Calculated properties

BiLiBr4 in C2/m | r²SCAN+D4 | modulus of rigidity (G) 8 GPa | E 19 GPa
GdAuGa2 in Cmcm | r2SCAN meta-GGA | modulus of rigidity (G) 48 GPa | E 124 GPa
RuHf3Ca24O32 in Pm-3m | r2SCAN meta-GGA | modulus of rigidity (G) 73 GPa | E 179 GPa
CrIn3O6 in R-3 | r²SCAN+U+rVV10 | modulus of rigidity (G) 72 GPa | E 190 GPa